Simulation summary

* gas-phase reaction e + SnCl4(OH2) → H2O⁺ + SnCl4 + 2e: PBE0-D3(BJ)//ωB97X-D3(BJ) (remark: not checked against measurements) thermochemical threshold energy at 0 K 12.66 eV